DFT results

Q: What does DFT-PBEsol give for monoclinic Mg3 S4 Se2 Zn3 (Cm) (lattice parameters set to Mg₃Cd₃S₄Se₂ values)?
A: The mean distance to the nearest neighbour is 2.471 Å and the mean distance from the Zn site to its 6 nearest neighbours is 2.717 Å.

Q: What does HSE06@PBE give for tetragonal Cd1 O2 Sn1 (P4mm) (under 1.5 GPa pressure)?
A: The calculated band gap is 0.96 eV.